Relaxed structures from a DFT study of Ir on Al's site in InAl3As4 (P-43m)

They can include metastable forms and reference structures, such as a clean host or a free molecule. Learned potentials proposed many of the starting structures, and made any amorphous part.

A periodic cell (Al17As24In6Ir, charge -2), relaxed in HSE06:
48
Lattice="-5.7807 -5.7807 5.7807 -5.7807 5.7807 5.7807 -5.7807 0 -11.5614" pbc="T T T"
As -7.272 -1.425 -10.024
Al -8.635 0.135 -8.62
As -9.982 -1.471 -7.282
As -7.314 1.721 -7.258
Al -8.592 -2.929 -5.831
In -5.858 0.113 -5.824
In -11.499 -5.666 -5.719
In -11.606 -0.128 -5.723
Al -8.768 2.853 -5.711
As -10.046 -4.056 -4.281
As -7.266 -1.499 -4.293
As -10.116 1.426 -4.214
Al -5.786 -2.878 -2.885
Ir -11.573 -2.848 -2.881
Al -14.409 -0.117 -2.921
Al -2.901 0.003 -2.879
Al -11.572 2.889 -2.883
Al -5.858 2.907 -2.923
Al -8.731 -0.119 -2.843
As -7.283 -4.246 -1.465
As -10.025 -1.699 -1.451
As -4.279 -1.5 -1.475
As -13.022 1.429 -1.547
As -7.35 1.5 -1.523
As -10.089 4.353 -1.519
In -11.53 -0.126 -0.041
In -5.817 0.023 0.004
Al -8.718 2.927 -0.022
Al -8.622 -2.873 0.107
As -10.075 -4.274 1.537
As -13.158 -1.47 1.519
As -10.089 1.508 1.48
As -4.3 1.535 1.486
As -7.3 4.284 1.498
As -7.242 -1.477 1.592
Al -5.725 -2.872 2.94
Al -14.507 0.134 2.859
Al -8.682 0.054 2.901
Al -5.796 2.902 2.908
As -10.119 -1.482 4.208
As -7.285 -4.274 4.264
As -7.273 1.506 4.322
As -4.313 4.282 4.311
Al -8.739 -2.875 5.695
In -11.543 0.021 5.792
Al -8.644 2.923 5.827
As -7.335 -1.698 7.249
As -10.016 1.498 7.324

A periodic cell (Al17As24In6Ir, charge -1, net moment 3 μB), relaxed in HSE06:
48
Lattice="-5.7807 -5.7807 5.7807 -5.7807 5.7807 5.7807 -5.7807 0 -11.5614" pbc="T T T"
As -7.286 -1.496 -10.052
Al -8.668 0.004 -8.647
As -10.06 -1.513 -7.273
As -7.282 1.521 -7.305
Al -8.68 -2.914 -5.766
In -11.58 -0.022 -5.759
In -5.811 0.005 -5.799
Al -8.667 2.866 -5.792
As -10.066 -4.257 -4.251
As -13.061 -1.527 -4.252
As -7.295 -1.51 -4.267
As -10.062 1.501 -4.274
Ir -11.566 -2.895 -2.888
Al -5.793 -2.89 -2.884
Al -8.685 -0.004 -2.877
Al -2.892 0.008 -2.891
Al -11.564 2.882 -2.891
As -7.294 -4.28 -1.501
As -10.062 -1.53 -1.53
As -4.277 -1.504 -1.502
As -13.065 1.503 -1.506
As -7.285 1.519 -1.511
As -10.059 4.282 -1.51
Al -8.682 -2.873 -0.008
In -17.311 0.007 0.016
In -11.543 -0.022 -0.027
In -5.79 0.003 0.001
Al -8.68 2.896 -0.003
As -10.057 -4.283 1.491
As -13.064 -1.512 1.492
As -7.29 -1.505 1.518
As -10.068 1.512 1.507
As -4.272 1.5 1.501
As -7.285 4.279 1.502
Al -11.558 -2.889 2.873
Al -5.788 -2.889 2.908
Al -14.458 0.004 2.865
Al -8.673 0.015 2.89
Al -5.773 2.891 2.885
As -7.288 -4.284 4.289
As -10.054 -1.508 4.264
As -7.279 1.513 4.275
Al -8.661 -2.874 5.791
In -11.553 0.002 5.775
Al -8.666 2.895 5.787
As -10.061 1.516 7.292
Al -8.659 -0.005 8.658
As -10.05 -1.511 10.048

A periodic cell (Al17As24In6Ir, charge +2), relaxed in DD-RSH-CAM with forces of up to 0.11 eV/Å left:
48
Lattice="-5.7807 -5.7807 5.7807 -5.7807 5.7807 5.7807 -5.7807 0 -11.5614" pbc="T T T"
As -7.259 1.58 -7.332
Al -8.678 -2.808 -5.786
In -11.543 0.012 -5.777
In -5.727 0.02 -5.783
Al -8.681 2.971 -5.754
As -7.284 -1.471 -4.283
As -10.063 1.533 -4.289
As -10.117 -4.186 -4.197
As -13.025 -1.561 -4.189
Ir -11.576 -2.88 -2.868
Al -8.668 0.04 -2.946
Al -2.898 -0.003 -2.882
Al -11.572 2.906 -2.88
Al -5.796 2.898 -2.858
Al -14.47 0.033 -2.816
As -10.11 -1.561 -1.571
As -7.263 -4.26 -1.497
As -15.858 -1.474 -1.476
As -4.278 -1.508 -1.503
As -13.084 1.537 -1.472
As -7.313 1.498 -1.5
As -10.056 4.266 -1.497
Al -8.665 -2.943 0.018
In -11.6 0.012 0.009
In -5.796 -0.012 -0.009
In -0.069 0.024 0.018
Al -8.671 2.886 0.015
As -10.068 -4.256 1.535
As -13.081 -1.467 1.54
As -7.312 -1.507 1.495
As -1.521 -1.511 1.515
As -10.05 1.485 1.501
As -4.317 1.521 1.516
As -7.298 4.275 1.519
Al -2.906 0.016 2.833
Al -5.784 -2.884 2.874
Al -8.679 -0.016 2.899
Al -11.551 2.896 2.876
Al -5.811 2.899 2.922
Al -14.459 0.021 2.968
As -7.294 -4.253 4.265
As -10.047 -1.509 4.299
As -4.283 -1.472 4.265
As -7.311 1.488 4.299
Al -8.693 -2.94 5.783
In -11.56 -0.012 5.803
Al -8.69 2.886 5.787
As -10.046 1.494 7.3

A periodic cell (Al17As24In6Ir), relaxed in DD-RSH-CAM with forces of up to 0.11 eV/Å left:
48
Lattice="-5.7807 -5.7807 5.7807 -5.7807 5.7807 5.7807 -5.7807 0 -11.5614" pbc="T T T"
As -7.303 -1.467 -10.025
As -10.065 -1.511 -7.253
As -7.412 1.63 -7.329
In -5.774 0.114 -5.897
Al -8.58 -2.864 -5.81
In -11.567 -5.665 -5.668
In -11.601 -0.101 -5.682
Al -8.766 2.919 -5.747
As -7.211 -1.452 -4.34
As -10.09 1.481 -4.259
As -9.93 -4.156 -4.223
As -13.097 -1.617 -4.113
Ir -11.567 -3.009 -2.896
Al -8.638 -0.014 -2.942
Al -2.891 0.006 -2.89
Al -11.564 2.901 -2.892
Al -14.492 -0.008 -2.836
As -10.034 -1.632 -1.669
As -7.22 -4.273 -1.52
As -4.266 -1.513 -1.509
As -13.035 1.484 -1.519
As -7.299 1.51 -1.534
As -10.041 4.308 -1.537
In -11.521 -0.103 -0.105
Al -8.64 -2.912 -0.045
In -5.809 -0.011 -0.021
Al -8.681 2.899 -0.019
As -10.057 1.458 1.448
As -10.035 -4.262 1.478
As -13.057 -1.511 1.473
As -7.302 -1.517 1.499
As -4.345 1.505 1.519
As -7.294 4.27 1.51
Al -11.525 2.894 2.84
Al -11.552 -2.894 2.869
Al -5.796 -2.891 2.911
Al -14.383 0.015 2.883
Al -8.674 -0.003 2.89
Al -2.957 0.021 2.901
Al -5.822 2.891 2.941
As -7.31 -4.261 4.304
As -10.042 -1.522 4.281
As -7.291 1.456 4.334
As -4.356 4.326 4.339
Al -8.704 -2.91 5.829
In -11.534 -0.011 5.795
Al -8.664 2.898 5.804
As -10.051 1.512 7.315

A periodic cell (Al17As24In6Ir, charge -1, net moment 1 μB), relaxed in DD-RSH-CAM:
48
Lattice="-5.7807 -5.7807 5.7807 -5.7807 5.7807 5.7807 -5.7807 0 -11.5614" pbc="T T T"
As -7.292 -1.43 -10.017
Al -8.69 0.095 -8.628
As -10.036 -1.476 -7.275
As -7.411 1.682 -7.222
Al -8.562 -2.87 -5.858
In -5.818 0.12 -5.844
In -11.54 -5.661 -5.705
In -11.611 -0.097 -5.703
Al -8.796 2.911 -5.682
As -9.945 -4.105 -4.322
As -7.246 -1.466 -4.308
As -13.054 -1.67 -4.195
As -10.118 1.459 -4.215
Ir -11.572 -3.076 -2.887
Al -5.772 -2.874 -2.906
Al -14.433 -0.073 -2.886
Al -8.71 -0.077 -2.874
Al -2.9 0.012 -2.879
Al -11.572 2.91 -2.882
Al -5.816 2.903 -2.905
As -10.091 -1.676 -1.568
As -7.262 -4.245 -1.484
As -4.279 -1.498 -1.485
As -13.02 1.459 -1.543
As -7.334 1.504 -1.528
As -10.068 4.346 -1.526
In -11.523 -0.098 -0.061
Al -8.661 -2.87 0.019
In -5.817 0.016 0
Al -8.701 2.922 -0.021
As -10.056 -4.257 1.516
As -13.104 -1.474 1.513
As -7.283 -1.496 1.541
As -10.073 1.497 1.472
As -4.322 1.532 1.507
As -7.3 4.285 1.508
Al -5.766 -2.878 2.924
Al -8.682 0.029 2.9
Al -14.449 0.093 2.868
Al -5.812 2.903 2.929
As -7.307 -4.255 4.286
As -10.076 -1.501 4.261
As -7.29 1.492 4.331
As -4.334 4.31 4.326
Al -8.702 -2.872 5.786
In -11.545 0.015 5.796
Al -8.66 2.921 5.824
As -10.031 1.502 7.326

A periodic cell (Al17As24In6Ir, charge -2, net moment 2 μB), relaxed in DD-RSH-CAM:
48
Lattice="-5.7807 -5.7807 5.7807 -5.7807 5.7807 5.7807 -5.7807 0 -11.5614" pbc="T T T"
As -7.29 -1.465 -10.034
Al -8.699 0.016 -8.609
As -10.07 -1.526 -7.253
As -7.367 1.557 -7.279
Al -8.622 -2.921 -5.791
In -5.832 0.053 -5.837
Al -8.721 2.857 -5.768
In -11.511 -5.728 -5.73
In -11.613 -0.065 -5.711
As -9.969 -4.232 -4.285
As -7.27 -1.494 -4.279
As -13.039 -1.583 -4.176
As -10.083 1.482 -4.247
Ir -11.563 -3.053 -2.901
Al -5.786 -2.886 -2.897
Al -8.69 -0.031 -2.86
Al -2.893 0.017 -2.89
Al -11.564 2.885 -2.891
As -10.09 -1.593 -1.607
As -7.281 -4.273 -1.504
As -4.277 -1.498 -1.5
As -13.042 1.483 -1.532
As -7.289 1.53 -1.519
As -10.055 4.311 -1.527
In -11.508 -0.066 -0.075
Al -8.691 -2.841 -0.042
In -5.8 0.013 0.002
Al -8.69 2.913 -0.013
As -10.041 -4.274 1.475
As -13.053 -1.525 1.471
As -7.295 -1.503 1.521
As -10.072 1.509 1.489
As -4.283 1.507 1.506
As -7.287 4.285 1.502
Al -14.424 0.012 2.832
Al -11.551 -2.889 2.858
Al -5.798 -2.888 2.924
Al -8.673 0.032 2.892
Al -5.781 2.894 2.897
As -7.306 -4.273 4.308
As -10.051 -1.506 4.26
As -7.275 1.51 4.295
As -4.293 4.282 4.279
Al -8.655 -2.84 5.826
In -11.544 0.013 5.776
Al -8.657 2.913 5.799
As -10.061 1.531 7.302
Al -8.659 -0.026 8.642

A periodic cell (Al17As24In6Ir, charge +1, net moment 1 μB), relaxed in DD-RSH-CAM:
48
Lattice="-5.7807 -5.7807 5.7807 -5.7807 5.7807 5.7807 -5.7807 0 -11.5614" pbc="T T T"
As -10.064 -1.508 -7.275
As -7.338 1.603 -7.348
In -5.747 0.065 -5.855
Al -8.62 -2.845 -5.798
Al -8.722 2.933 -5.756
In -11.597 -5.72 -5.716
In -11.571 -0.055 -5.733
As -7.234 -1.463 -4.32
As -10.08 1.499 -4.275
As -10.013 -4.184 -4.213
As -13.087 -1.59 -4.166
Al -8.64 0.012 -2.952
Ir -11.559 -2.917 -2.887
Al -2.889 -0.003 -2.887
Al -11.566 2.903 -2.888
Al -5.779 2.883 -2.889
Al -14.489 0.012 -2.834
As -10.04 -1.588 -1.604
As -7.23 -4.279 -1.508
As -4.27 -1.518 -1.517
As -13.057 1.501 -1.504
As -7.298 1.495 -1.518
As -10.04 4.282 -1.522
In -11.559 -0.051 -0.05
Al -8.637 -2.941 -0.009
In -5.793 -0.017 -0.022
Al -8.668 2.886 -0.007
As -10.051 -4.271 1.5
As -13.065 -1.501 1.499
As -7.298 -1.511 1.488
As -1.523 -1.496 1.522
As -10.044 1.463 1.468
As -4.328 1.504 1.515
As -7.294 4.265 1.515
Al -5.791 -2.893 2.886
Al -14.409 0.01 2.921
Al -8.671 -0.017 2.891
Al -2.935 0.006 2.866
Al -11.534 2.884 2.851
Al -5.812 2.888 2.929
As -7.296 -4.262 4.287
As -10.051 -1.515 4.283
As -7.299 1.466 4.314
As -4.322 4.31 4.32
Al -8.71 -2.931 5.794
In -11.544 -0.019 5.801
Al -8.676 2.889 5.788
As -10.05 1.503 7.299

A periodic cell (Al17As24In6Ir, charge +4), relaxed in DD-RSH-CAM with forces of up to 0.15 eV/Å left:
48
Lattice="-5.7807 -5.7807 5.7807 -5.7807 5.7807 5.7807 -5.7807 0 -11.5614" pbc="T T T"
As -7.265 1.631 -7.375
Al -8.683 -2.793 -5.811
In -11.532 0.017 -5.764
In -5.705 -0.019 -5.736
Al -8.678 2.983 -5.734
As -7.296 -1.475 -4.268
As -10.055 1.541 -4.291
As -13.057 4.255 -4.264
As -10.105 -4.13 -4.153
As -13.044 -1.556 -4.18
Ir -11.578 -2.86 -2.872
Al -8.666 0.044 -2.938
Al -2.887 -0.005 -2.883
Al -11.568 2.883 -2.879
Al -14.481 0.041 -2.824
Al -5.804 2.902 -2.841
As -10.104 -1.55 -1.575
As -7.3 -4.233 -1.516
As -4.242 -1.514 -1.499
As -13.094 1.544 -1.472
As -7.301 1.496 -1.488
As -10.076 4.254 -1.495
Al -8.667 -2.917 0.016
In -11.617 0.013 -0.001
In -5.785 -0.02 -0.015
In -0.082 -0.022 -0.029
Al -8.682 2.876 0.003
As -10.073 -4.224 1.537
As -13.07 -1.459 1.547
As -7.297 -1.502 1.485
As -10.027 1.472 1.508
As -4.264 1.541 1.545
As -7.32 4.271 1.508
Al -2.893 -0.033 2.828
Al -5.773 -2.87 2.856
Al -8.685 -0.066 2.903
Al -11.534 2.883 2.88
Al -5.841 2.875 2.913
Al -14.464 -0.021 2.98
As -7.283 -4.217 4.257
As -10.062 -1.515 4.31
As -4.296 -1.459 4.262
As -7.348 1.475 4.293
Al -8.69 -2.919 5.78
In -11.574 -0.013 5.795
Al -8.679 2.874 5.811
As -10.063 1.491 7.292
As -10.072 -1.488 10.064

A periodic cell (Al17As24In6Ir, charge -4), relaxed in DD-RSH-CAM with forces of up to 0.11 eV/Å left:
48
Lattice="-5.7807 -5.7807 5.7807 -5.7807 5.7807 5.7807 -5.7807 0 -11.5614" pbc="T T T"
As -7.28 -1.457 -10.032
Al -8.661 0.025 -8.561
As -7.252 1.581 -7.355
As -10.066 -1.535 -7.228
In -5.919 0.027 -5.805
Al -8.659 2.793 -5.824
Al -8.7 -2.984 -5.723
As -10.079 1.484 -4.257
As -10.096 -4.212 -4.198
As -13.028 -1.593 -4.193
As -7.34 -1.528 -4.221
Ir -11.565 -2.912 -2.891
Al -5.831 -2.878 -2.852
Al -2.903 0.033 -2.881
Al -11.569 2.864 -2.882
Al -8.738 -0.025 -2.802
As -10.109 -1.595 -1.57
As -7.34 -4.268 -1.488
As -4.296 -1.476 -1.485
As -13.058 1.487 -1.507
As -7.29 1.564 -1.499
As -10.084 4.322 -1.506
In -11.497 -0.056 -0.056
Al -8.724 -2.805 -0.007
In -17.228 0.024 0.041
In -5.806 0.045 0.029
Al -8.71 2.938 0.001
As -10.075 -4.288 1.482
As -13.072 -1.536 1.461
As -4.244 1.514 1.508
As -10.097 1.558 1.53
As -7.288 4.305 1.507
As -7.296 -1.471 1.565
Al -14.479 0.016 2.801
Al -11.563 -2.865 2.852
Al -8.681 0.084 2.907
Al -5.753 2.904 2.876
Al -5.802 -2.865 2.951
As -10.068 -1.475 4.245
As -7.29 -4.291 4.317
As -7.263 1.562 4.278
Al -8.633 -2.807 5.808
In -11.561 0.045 5.771
Al -8.655 2.937 5.804
In -5.857 -0.06 5.853
As -10.077 1.56 7.302
Al -8.621 -0.022 8.6
As -10.021 -1.527 10.022

A periodic cell (Al17As24In6Ir, charge -3, net moment 1 μB), relaxed in DD-RSH-CAM:
48
Lattice="-5.7807 -5.7807 5.7807 -5.7807 5.7807 5.7807 -5.7807 0 -11.5614" pbc="T T T"
As -7.275 -1.451 -10.034
Al -8.649 0.067 -8.596
As -10.021 -1.513 -7.26
As -7.285 1.618 -7.305
Al -8.647 -2.968 -5.776
In -5.88 0.057 -5.814
Al -8.706 2.812 -5.776
In -11.472 -5.722 -5.737
In -11.614 -0.091 -5.726
As -13.067 -1.627 -4.258
As -7.299 -1.521 -4.259
As -10.064 -4.16 -4.245
As -10.092 1.457 -4.24
Ir -11.569 -2.897 -2.889
Al -5.804 -2.882 -2.871
Al -2.899 0.018 -2.884
Al -11.567 2.873 -2.886
Al -8.728 -0.072 -2.827
As -7.311 -4.259 -1.48
As -10.064 -1.633 -1.517
As -4.286 -1.488 -1.483
As -13.04 1.458 -1.531
As -7.314 1.53 -1.517
As -10.079 4.327 -1.517
In -11.512 -0.091 -0.051
Al -8.675 -2.831 0.04
In -5.81 0.032 0.016
Al -8.707 2.926 -0.013
As -10.07 -4.282 1.502
As -13.111 -1.51 1.484
As -10.09 1.53 1.5
As -4.265 1.523 1.494
As -7.291 4.295 1.498
As -7.267 -1.48 1.576
Al -11.596 -2.873 2.849
Al -14.485 0.065 2.826
Al -5.764 -2.874 2.944
Al -8.678 0.065 2.9
Al -5.773 2.9 2.885
As -10.09 -1.484 4.22
As -7.287 -4.284 4.292
As -7.265 1.532 4.295
As -4.273 4.26 4.271
Al -8.678 -2.831 5.754
In -11.548 0.03 5.775
Al -8.649 2.926 5.809
As -10.046 1.528 7.31
Al -8.626 -0.069 8.616

A periodic cell (Al17As24In6Ir, charge +3, net moment 1 μB), relaxed in DD-RSH-CAM with forces of up to 0.14 eV/Å left:
48
Lattice="-5.7807 -5.7807 5.7807 -5.7807 5.7807 5.7807 -5.7807 0 -11.5614" pbc="T T T"
As -7.256 1.603 -7.356
Al -8.677 -2.801 -5.804
In -11.535 0.008 -5.772
In -5.712 -0.003 -5.767
Al -8.677 2.973 -5.747
As -7.285 -1.477 -4.281
As -10.056 1.533 -4.294
As -13.068 4.257 -4.269
As -10.108 -4.165 -4.184
As -13.031 -1.565 -4.185
Ir -11.57 -2.878 -2.877
Al -8.664 0.037 -2.948
Al -2.89 -0.012 -2.886
Al -11.569 2.889 -2.883
Al -5.797 2.898 -2.854
Al -14.472 0.034 -2.823
As -10.103 -1.562 -1.579
As -7.276 -4.251 -1.511
As -15.852 -1.483 -1.488
As -4.258 -1.515 -1.503
As -13.088 1.536 -1.474
As -7.303 1.492 -1.501
As -10.063 4.253 -1.501
Al -8.662 -2.937 0.013
In -11.604 0.007 -0.001
In -5.789 -0.021 -0.015
In -0.074 -0.003 -0.008
Al -8.671 2.876 0.005
As -10.067 -4.245 1.534
As -13.074 -1.466 1.539
As -7.303 -1.51 1.487
As -10.035 1.475 1.498
As -4.289 1.526 1.528
As -7.304 4.268 1.51
Al -2.895 -0.013 2.827
Al -5.777 -2.882 2.861
Al -8.679 -0.044 2.897
Al -11.538 2.886 2.873
Al -5.822 2.884 2.917
Al -14.458 -0.005 2.971
As -7.288 -4.24 4.257
As -10.05 -1.516 4.3
As -4.288 -1.469 4.258
As -7.325 1.476 4.293
Al -8.69 -2.935 5.779
In -11.564 -0.018 5.795
Al -8.683 2.874 5.795
As -10.053 1.488 7.293

A periodic cell (Al17As24In6Ir, net moment 2 μB), relaxed in DD-RSH-CAM:
48
Lattice="-5.7807 -5.7807 5.7807 -5.7807 5.7807 5.7807 -5.7807 0 -11.5614" pbc="T T T"
As -7.281 -1.475 -10.041
Al -8.656 0.065 -8.677
As -10.02 -1.481 -7.299
As -7.307 1.631 -7.276
In -11.558 -5.723 -5.75
Al -8.618 -2.875 -5.828
In -11.572 -0.064 -5.756
In -5.783 0.057 -5.817
Al -8.726 2.909 -5.731
As -10.042 -4.149 -4.282
As -7.263 -1.492 -4.302
As -10.082 1.469 -4.255
Ir -11.566 -2.891 -2.888
Al -14.437 -0.052 -2.885
Al -8.69 -0.052 -2.896
Al -2.892 -0.01 -2.89
Al -11.563 2.89 -2.891
Al -5.814 2.889 -2.902
As -7.265 -4.266 -1.492
As -10.042 -1.628 -1.499
As -4.269 -1.518 -1.499
As -13.044 1.471 -1.525
As -7.319 1.488 -1.523
As -10.061 4.302 -1.522
Al -8.632 -2.915 0.05
In -11.551 -0.062 -0.027
In -5.796 -0.006 -0.013
Al -8.687 2.894 -0.017
As -10.06 -4.277 1.522
As -13.103 -1.478 1.52
As -7.266 -1.505 1.532
As -10.062 1.488 1.483
As -4.301 1.513 1.493
As -7.294 4.266 1.5
Al -5.751 -2.891 2.901
Al -8.673 0.004 2.889
Al -14.468 0.065 2.895
Al -11.552 2.89 2.878
Al -5.796 2.888 2.904
As -10.077 -1.508 4.247
As -7.286 -4.274 4.26
As -7.285 1.484 4.301
As -4.302 4.284 4.299
Al -8.714 -2.916 5.733
In -11.547 -0.007 5.789
Al -8.658 2.894 5.8
As -7.305 -1.627 7.282
As -10.027 1.488 7.303

A periodic cell (Al17As24In6Ir, charge -2), relaxed in DD-RSH-CAM:
48
Lattice="-5.7807 -5.7807 5.7807 -5.7807 5.7807 5.7807 -5.7807 0 -11.5614" pbc="T T T"
As -7.273 -1.423 -10.022
Al -8.634 0.138 -8.618
As -9.978 -1.472 -7.281
As -7.314 1.728 -7.261
Al -8.589 -2.932 -5.832
In -5.86 0.116 -5.827
In -11.497 -5.662 -5.716
In -11.606 -0.13 -5.721
Al -8.771 2.85 -5.71
As -10.046 -4.048 -4.277
As -7.266 -1.498 -4.295
As -10.117 1.425 -4.211
Al -5.788 -2.878 -2.886
Ir -11.573 -2.848 -2.881
Al -14.408 -0.12 -2.923
Al -2.901 0.002 -2.879
Al -11.572 2.889 -2.883
Al -5.861 2.907 -2.926
Al -8.732 -0.122 -2.84
As -7.285 -4.245 -1.465
As -10.024 -1.707 -1.453
As -4.278 -1.502 -1.476
As -13.021 1.427 -1.55
As -7.352 1.501 -1.524
As -10.088 4.354 -1.522
In -11.529 -0.129 -0.043
In -5.818 0.023 0.003
Al -8.719 2.927 -0.023
Al -8.62 -2.871 0.11
As -10.075 -4.274 1.537
As -13.162 -1.469 1.518
As -10.09 1.508 1.479
As -4.298 1.536 1.485
As -7.301 4.282 1.499
As -7.24 -1.478 1.596
Al -5.723 -2.872 2.943
Al -14.508 0.137 2.856
Al -8.682 0.055 2.901
Al -5.795 2.902 2.908
As -10.121 -1.483 4.204
As -7.286 -4.274 4.265
As -7.272 1.505 4.324
As -4.313 4.283 4.313
Al -8.741 -2.872 5.692
In -11.543 0.02 5.792
Al -8.643 2.924 5.828
As -7.335 -1.704 7.25
As -10.014 1.498 7.325

A periodic cell (Al17As24In6Ir, charge -1, net moment 3 μB), relaxed in DD-RSH-CAM:
48
Lattice="-5.7807 -5.7807 5.7807 -5.7807 5.7807 5.7807 -5.7807 0 -11.5614" pbc="T T T"
As -7.287 -1.495 -10.051
Al -8.672 0.002 -8.645
As -10.06 -1.516 -7.272
As -7.289 1.518 -7.302
Al -8.677 -2.916 -5.768
In -5.812 0.005 -5.799
Al -8.67 2.864 -5.791
As -10.058 -4.26 -4.254
As -13.068 -1.524 -4.255
As -7.296 -1.51 -4.266
As -10.062 1.5 -4.271
Ir -11.566 -2.895 -2.888
Al -5.794 -2.89 -2.884
Al -8.682 -0.002 -2.875
Al -2.893 0.007 -2.891
Al -11.564 2.883 -2.891
As -7.295 -4.281 -1.5
As -10.055 -1.528 -1.527
As -4.276 -1.505 -1.504
As -13.065 1.503 -1.508
As -7.284 1.521 -1.51
As -10.057 4.282 -1.511
Al -8.679 -2.871 -0.006
In -17.31 0.007 0.016
In -11.542 -0.022 -0.026
In -5.79 0.002 0.001
Al -8.68 2.896 -0.003
As -10.055 -4.283 1.491
As -13.064 -1.514 1.49
As -7.289 -1.505 1.52
As -10.068 1.513 1.508
As -4.271 1.5 1.501
As -7.286 4.279 1.503
Al -11.558 -2.889 2.871
Al -5.788 -2.89 2.909
Al -14.454 0.002 2.864
Al -8.673 0.016 2.891
Al -5.773 2.891 2.884
As -7.29 -4.283 4.29
As -10.054 -1.508 4.261
As -7.279 1.514 4.274
Al -8.664 -2.872 5.789
In -11.553 0.002 5.775
In -5.801 -0.021 5.801
Al -8.666 2.896 5.787
As -10.063 1.519 7.292
Al -8.662 -0.003 8.656
As -10.049 -1.512 10.047
